Computed values

CsYSeTe (space group R3m) by PBEsol => hole mass (harmonic mean over directions) 0.366 m_e, shear modulus (Hill average) 20.08 GPa, Young's modulus (Hill average) 50.30 GPa, elastic constant C11 59.63 GPa, elastic constant C12 17.02 GPa
ordered Cs0.5K0.5BeBr3 (space group Cm) by MS1 => hole mass (harmonic mean over directions) 2.601 m_e, energy of mixing from CsBeBr3 and KBeBr3 in the Cmc21 structure 2.580 meV/atom
LiBrF2 (space group P6_3/mmc) by PBEsol => hole mass (harmonic mean over directions) 0.924 m_e
Sn5PbSiO8 (space group Imm2) by PBEsol (remark: doubtful) => hole mass (harmonic mean over directions) 1.426 m_e
CuAgTe4O10 (space group P-1) by HSE06+D3(BJ) (remark: doubtful) => hole mass (harmonic mean over directions) 1.280 m_e
Ag6N2O6SeS (space group R3) by r2SCAN (remark: doubtful) => hole mass (harmonic mean over directions) 1.924 m_e
RbZn2BO3Br2 (space group R32) by r2SCAN+D4 => hole mass (harmonic mean over directions) 2.126 m_e
BaSrBi2O2S3 (space group Cm) by r2SCAN => hole mass (harmonic mean over directions) 0.663 m_e
MgYGaO4 (space group Imma) by PBEsol (remark: doubtful) => hole mass (harmonic mean over directions) 1.474 m_e
ordered Zn0.5Cd0.5Se0.25Te0.75 (space group Amm2) by GLLB-SC => hole mass (harmonic mean over directions) 0.197 m_e
CuNO3 (space group R-3c) by vdW-DF2 => hole mass (harmonic mean over directions) 2.369 m_e, shear modulus (Hill average) 17.66 GPa, Young's modulus (Hill average) 48.34 GPa, elastic constant C11 101.4 GPa, elastic constant C12 60.63 GPa
Sc2Te3 (space group R-3) by r2SCAN => hole mass (harmonic mean over directions) 0.218 m_e
BaSrAuP (space group F-43m) by PBEsol+D3(BJ) => hole mass (harmonic mean over directions) 0.198 m_e
ordered In0.5Ga0.5Se0.75Te0.25 (space group Cm) by LDA (remark: doubtful: the gap is so narrow that the bands may be inverted) => hole mass (harmonic mean over directions) 0.073 m_e
MgCd2STe2 (space group I-4m2) by LDA => hole mass (harmonic mean over directions) 0.263 m_e, shear modulus (Hill average) 14.54 GPa, Young's modulus (Hill average) 39.74 GPa, elastic constant C11 76.57 GPa, elastic constant C12 30.20 GPa
MgCdHgTe3 (space group Imm2) by rMGGAC => hole mass (harmonic mean over directions) 0.356 m_e
K2AgSbO4 (space group I-4) by PBEsol+D3 (remark: doubtful) => hole mass (harmonic mean over directions) 9.310 m_e
ordered Sn0.5Si0.5O2 (space group Pnc2) by optB86b-vdW => hole mass (harmonic mean over directions) 1.938 m_e
Ga2BP3 (space group Imm2) by PBEsol => hole mass (harmonic mean over directions) 0.241 m_e, shear modulus (Hill average) 71.44 GPa, Young's modulus (Hill average) 174.5 GPa, Poisson's ratio (Hill average) 0.222, Vickers hardness (empirical estimate) 10.79 GPa
ZrPd2O6 (space group P-31m) by LDA => hole mass (harmonic mean over directions) 1.404 m_e
CaZnO2 (space group P3_121) by BEEF-vdW => hole mass (harmonic mean over directions) 3.445 m_e, shear modulus (Hill average) 23.40 GPa, Young's modulus (Hill average) 65.00 GPa, elastic constant C11 141.5 GPa, elastic constant C12 106.1 GPa
In3Al2P4Sb (space group R3m) by PBEsol => hole mass (harmonic mean over directions) 0.213 m_e, shear modulus (Hill average) 33.48 GPa, Young's modulus (Hill average) 86.01 GPa, elastic constant C11 117.2 GPa, elastic constant C12 43.77 GPa
Be2Cd3SSe4 (space group Imm2) by r2SCAN => hole mass (harmonic mean over directions) 0.756 m_e
ordered Mg0.25Cd0.75Te0.5S0.5 (space group Fmm2) by r2SCAN+rVV10+SOC => hole mass (harmonic mean over directions) 0.297 m_e, energy of mixing from MgCd3Te4 and MgCd3S4 in the I-42m structure 39.36 meV/atom